1. trigonal Ba2ClH3 in P-3m1, trigonal: r2SCAN meta-GGA computed Eg^dir 3.057 eV
2. tetragonal CdHg2MgS4 in I-42m, tetragonal, with the lattice vectors of MgCdHg2Se4: PBE0 computed Eg^dir 1.973 eV
3. monoclinic HgMoO4 in C2/c, monoclinic: r2SCAN0 computed Eg^dir 4.821 eV
4. trigonal Al5As5GaP in P3m1, trigonal, -1.2% biaxial strain parallel to (0001): GW (G₀W₀@r2SCAN) computed Eg^dir 2.552 eV